First-principles data

Within vdW-DF2, rhombohedral Al₂CoFe₄ (R3̄m) is found to have a magnetic moment of 1.18 μ_B/atom.

BaSr3O8 (Pmm2) was studied in SevenNet-0 (machine-learned potential), where its Debye temperature derived from elastic moduli equals 263.6 K.

Within PBEsol+DMFT, monoclinic Al₃Nb₂Hf₄C₃ (C2/c) is found to have a largest local d moment surviving at long times in the paramagnet of 0.064 μB and a max. d-shell μ_inst of 1.691 μB.

Within DFT (r2SCAN), the point defect Mg_Zn in hexagonal Zn₆TaTi₂ (P6/mmm) (1 in 18) is found to have an electronic density of states near the Fermi level (within about 0.4 eV) of 0.616 states/eV per atom.

Within DFT (r2SCAN), tetragonal Pd₆NbCa (P4/mmm) is found to have an a of 4.003 Å and a unit-cell edge length c of 8.047 Å.

A (101̄0)-oriented surface of trigonal In₂AgSc₃ (P3̄m1) (4.3 Å film) was studied in DFT (LDA), where its work function equals 3.30 eV.

Within DFT (r2SCAN), orthorhombic Al₄InAsSb₄ (Imm2) is found to have a formation enthalpy of -0.30 eV/atom.

A neutral P vacancy (site 2 of 3) in Nb8As3P5 (Cmm2) (32-atom cell, from the pure elements) was studied in hybrid DFT (HSE06) (remark: doubtful: it includes the strain energy of another functional's geometry), where its ΔEf equals 4.80 eV.

The neutral point defect Ga_Mg (12-fold site) in monoclinic GaCuMg₄ (C2/c) (24-atom cell) was studied in DFT (r2SCAN), where its electronic density of states near the Fermi level (within about 0.4 eV) equals 0.337 states/eV per atom.

Within hybrid DFT (HSE06), the point defect As_P in rhombohedral In₂SrP₂ (R3̄m) (1 in 14) (remark: doubtful: it includes the strain energy of another functional's geometry) is found to have a substitutional energy of -0.04 eV.

The point defect As_Sn in tetragonal SnV₃ (P4/mmm) (1 in 8) was studied in DFT (PBEsol), where its electronic density of states near the Fermi level (within about 0.4 eV) equals 0.933 states/eV per atom.

The point defect Sn_Ir in A15 IrCr₃ (1 in 8) was studied in hybrid DFT (HSE06), where its substitutional energy equals 1.01 eV.

Within DFT (r2SCAN), In substituting for Mg in MgCdZn4O6 (Pm) (1 in 4) is found to have an a of 5.702 Å, a unit-cell edge length b of 3.291 Å, a unit-cell edge length c of 8.104 Å, a ⟨d⟩ from the doped site to its 4 NNs of 2.089 Å and a relative change in volume per atom of 1.699 %.

Within DFT (r2SCAN), a (100)-oriented surface of monoclinic BiCuTlCl₆ (C2) (13.8 Å film) is found to have an electron affinity of 6.14 eV.

The neutral point defect Vac_Cu (11-fold site) in trigonal In₂Cu₃ (P3̄m1) (45-atom cell) was studied in DFT (r2SCAN), where its electronic density of states near the Fermi level (within about 0.4 eV) equals 0.223 states/eV per atom.

Within PET-OMat-S (machine-learned potential), rhombohedral In₂Ti₃ (R3̄m) is found to have a stiffness matrix element C44 of 49.50 GPa, a Poisson's ratio (Hill) of 0.338, a longitudinal acoustic velocity (polycrystalline average) of 4.669 km s⁻¹, an isotropic aggregate VS of 2.311 km s⁻¹ and a Debye temperature derived from elastic moduli of 288.8 K.